Computed values

InGaZnO4 (amorphous, low density, 5.24 g/cm³), O atom (bonded to 2 In and 1 Ga; 3.20 Å from the defect) at an O vacancy holding two H (charge 0; as two H on metals; the missing O was bonded to 2 In and 2 Zn; nearest metals Zn at 2.1 Å, In at 2.2 Å, Zn at 2.6 Å, In at 3.2 Å and Ga at 3.4 Å) by LAK on r2SCAN geometries (remark: such values missed their lab check; a learned potential made the glass; includes a lasting rearrangement of the glass) => quadrupole coupling C_Q of ¹⁷O 3.16 MHz
a-Ga-Zn-O (cation ratio Ga:Zn = 5:1), O atom (bonded to 3 Ga; 3.75 Å from the defect) at an O vacancy holding one H (charge +1; as H on metal; the missing O was bonded to 2 Ga and 1 Zn; nearest metals Ga at 1.9 Å, Ga at 2.0 Å, Ga at 3.2 Å, Ga at 3.3 Å and Zn at 3.5 Å) by LAK on r2SCAN geometries (remark: such values missed their lab check; a learned potential made the glass) => quadrupole coupling C_Q of ¹⁷O 6.31 MHz
amorphous InGaZnO_x (In/Ga/Zn molar ratio 3/1/1), O atom (bonded to 2 In, 1 Ga and 1 Zn at 1.87 to 2.37 Å), defect-free, quenched sample 3 by LAK on r2SCAN geometries (remark: such values missed their lab check; a learned potential made the glass) => quadrupole coupling C_Q of ¹⁷O 3.62 MHz
a-In-Ga-O (cation ratio In:Ga = 1:1), O atom (bonded to 3 In and 1 Ga; 3.75 Å from the defect) at interstitial H (charge -1; as a hydroxyl; nearest metals Ga at 2.4 Å, In at 2.6 Å, Ga at 2.9 Å, Ga at 3.0 Å and Ga at 3.1 Å) by HSE06 on r2SCAN geometries (remark: such values missed their lab check; a learned potential made the glass; metals trap two of the electrons, and in HSE06 such forms are almost never as stable as charge +1; includes a lasting rearrangement of the glass) => quadrupole coupling C_Q of ¹⁷O -2.36 MHz
amorphous In-Ga-Zn oxide (In:Ga:Zn = 1:1:4), O atom (bonded to 1 Ga and 3 Zn; 3.24 Å from the defect) at an O vacancy (charge 0; the missing O was bonded to 1 In, 1 Ga and 2 Zn; nearest metals Ga at 1.6 Å, Zn at 1.7 Å, In at 2.4 Å, Zn at 2.6 Å and Zn at 3.3 Å) by DFT-r2SCAN (remark: such values missed their lab check; a learned potential made the glass) => quadrupole coupling C_Q of ¹⁷O -2.36 MHz, field-gradient asymmetry η 0.70
a-Ga-Zn-O (cation ratio Ga:Zn = 2:1), O atom (bonded to 1 Ga and 2 Zn at 1.90 to 1.95 Å), defect-free, quenched sample 2 by LAK on r2SCAN geometries (remark: such values missed their lab check; a learned potential made the glass) => quadrupole coupling C_Q of ¹⁷O 3.85 MHz
a-In-Ga-O (cation ratio In:Ga = 1:2), O atom (bonded to 3 Ga; 1.76 Å from the defect) at interstitial H (charge -1; as a hydroxyl; nearest metals Ga at 2.5 Å, In at 2.6 Å, Ga at 2.7 Å, In at 2.7 Å and In at 3.5 Å) by DFT-r2SCAN (remark: such values missed their lab check; a learned potential made the glass; metals trap two of the electrons, and in HSE06 such forms are almost never as stable as charge +1; includes a lasting rearrangement of the glass) => quadrupole coupling C_Q of ¹⁷O -3.92 MHz, field-gradient asymmetry η 0.69
a-In-Zn-O (cation ratio In:Zn = 2:1), O atom (bonded to 3 In and 1 Zn at 2.08 to 2.19 Å), defect-free, quenched sample 1 by r2SCAN with semicore states (remark: such values missed their lab check; a learned potential made the glass) => quadrupole coupling C_Q of ¹⁷O 1.50 MHz
a-Ga-Zn-O (cation ratio Ga:Zn = 1:5), O atom (bonded to 1 Ga and 3 Zn; 3.53 Å from the defect) at an O vacancy holding two H (charge +2; as one H on metal and a hydroxyl; the missing O was bonded to 2 Ga and 1 Zn; nearest metals Ga at 1.4 Å, Zn at 1.9 Å, Ga at 2.3 Å, Zn at 3.6 Å and Zn at 3.6 Å) by DFT-r2SCAN (remark: such values missed their lab check; a learned potential made the glass; includes a lasting rearrangement of the glass) => quadrupole coupling C_Q of ¹⁷O 1.55 MHz, field-gradient asymmetry η 0.25
amorphous InGaZnO_x (In/Ga/Zn molar ratio 2/2/1), O atom (bonded to 1 In and 2 Ga; 2.40 Å from the defect) at interstitial H (charge +1; as a hydroxyl; nearest metals Ga at 2.4 Å, In at 2.6 Å, In at 2.7 Å, In at 3.0 Å and Ga at 3.3 Å) by LAK on r2SCAN geometries (remark: such values missed their lab check; a learned potential made the glass; includes a lasting rearrangement of the glass) => quadrupole coupling C_Q of ¹⁷O 5.11 MHz
amorphous InGaZnO_x (In/Ga/Zn molar ratio 10/1/1), O atom (bonded to 2 In and 2 Zn; 3.38 Å from the defect) at an O vacancy (charge 0; the missing O was bonded to 2 In and 1 Zn; nearest metals In at 1.7 Å, In at 1.9 Å, Zn at 2.1 Å, In at 3.4 Å and In at 3.5 Å) by HSE06 on r2SCAN geometries (remark: such values missed their lab check; a learned potential made the glass; it may ionize in a larger cell) => quadrupole coupling C_Q of ¹⁷O 1.45 MHz
non-crystalline In2O3, O atom (bonded to 4 In; 3.63 Å from the defect) at interstitial H (charge +1; as a hydroxyl; nearest metals In at 2.7 Å, In at 2.7 Å, In at 2.8 Å, In at 3.1 Å and In at 3.3 Å) by DFT-r2SCAN (remark: such values missed their lab check; a learned potential made the glass; includes a lasting rearrangement of the glass) => quadrupole coupling C_Q of ¹⁷O -2.42 MHz, field-gradient asymmetry η 0.75